crystalline InGaZnO4 (R3m) at a substitutional Lu doping level of 3.1×10²¹/cm³ (In-site fraction 25%), crystal with Ga and Zn in separate layers, periodic array of neutral dopants, at the undoped r2SCAN lattice, site symmetry 3m by r²SCAN (remark: not checked against measurements) => mean nearest-neighbor distance of Lu 2.208 Å, shortest nearest-neighbor distance of Lu 2.197 Å, longest nearest-neighbor distance of Lu 2.219 Å, displacement of Lu from the lattice site 0.08 Å, mean nearest-neighbor distance of the replaced atom in the undoped host 2.188 Å
R3m-structured InGaZnO4 with 7.7×10²⁰ Lu atoms per cubic centimeter in place of 6.25% of its Zn atoms, crystal with Ga and Zn in separate layers, periodic array of neutral dopants, at the undoped r2SCAN lattice, site symmetry 3m by r²SCAN (remark: not checked against measurements) => mean nearest-neighbor distance of Lu 2.079 Å, shortest nearest-neighbor distance of Lu 2.075 Å, longest nearest-neighbor distance of Lu 2.081 Å, displacement of Lu from the lattice site 0.04 Å, mean nearest-neighbor distance of the replaced atom in the undoped host 1.987 Å